Simulation summary

formula	system	functional	remark	result
Si(100)-(2×1):F with one F per dimer atom	etch step (*Si)2(*SiF)SiF + HCl(g) → (*Si)2SiClF + *SiHF (HCl breaking the Si-Si dimer bond), supercell cross-section 1.18 nm²	r2SCAN+rVV10	-	Si-Cl distance at the transition state (a bond that the reaction forms) 3.10 Å; Si-H distance at the transition state (a bond that the reaction forms) 1.74 Å; scissile Cl–H bond length in the transition structure 1.79 Å; TS bond distance of the Si–Si bond cleaved in the reaction 2.91 Å; ν<sub>imag</sub>(TS) (lower bound) 690 1/cm
Si0.5Ge0.5(100)-(2×1), with one Cl on each dimer atom	etch step (*Ge)(*GeCl)(*Si)SiCl + Cl(g) → (*GeCl)(*Si)SiCl2 + *Ge• (Cl• breaking the Si-Ge back bond, from the Si side), 1.22 nm² cell	r2SCAN+rVV10	one random arrangement of the alloy	silicon-chlorine distance in the transition-state geometry, for the bond that forms 2.66 Å; Si-Ge separation at the saddle point (bond broken in the reaction) 2.51 Å; lower bound on ν‡, the imaginary frequency at the saddle point 106 1/cm
OH-terminated amorphous SiO<sub>2</sub> (4.1 OH nm⁻²)	etch step (*O)2SiCl2 + HCl(g) → (*O)SiCl3 + *OH (HCl breaking the Si-O back bond; once the site has reacted with 1 HCl), Si site, starting coordination 2 O (1.60, 1.61 Å) + 2 Cl (2.03, 2.04 Å), rupture of the 1.61 Å bond, lateral cell area 1.45 nm²	r2SCAN+rVV10	one patch of a glass that a learned potential made; one site of one small amorphous model; the surface is metastable, as it has a lower form	Si-Cl distance at the transition state (a bond that the reaction forms) 2.64 Å; O-H distance at the transition state (a bond that the reaction forms) 1.11 Å; scissile Cl–H bond length in the transition structure 1.67 Å; scissile Si–O bond length in the transition structure 1.76 Å; ν<sub>imag</sub>(TS) (lower bound) 270 1/cm
Cu(111) surface, no adsorbates or surface termination groups	reaction SiH2Cl2 → SiH2Cl* + Cl* (dissociative adsorption), periodic surface cell, 0.88 nm²	r2SCAN+rVV10	-	TS bond length of the Si–Cl bond that is cleaved 2.74 Å; lower bound on the imaginary vibrational wavenumber of the transition state 211 1/cm
β-Si3N4(0001) with 6.0 OH and 6.0 NH per nm²	etch step (*N)2(*NH)Si(OH) + HCl(g) → (*N)2(*NH)SiCl + H2O(g) (HCl replacing OH), 1.50 nm² cell	r2SCAN+rVV10	the surface is metastable, as it has a lower form	Si-Cl distance at the transition state (a bond that the reaction forms) 2.29 Å; O-H distance at the transition state (a bond that the reaction forms) 0.97 Å; scissile Cl–H bond length in the transition structure 2.12 Å; scissile Si–O bond length in the transition structure 2.37 Å